Simulation summary

crystal, symmetry, theory, lowest zone-center optical phonon frequency (negative if imaginary) [1/cm]
tetragonal KCuCrN2, "P-4m2, No. 115", PET-OMat-S (machine-learned potential), 76.33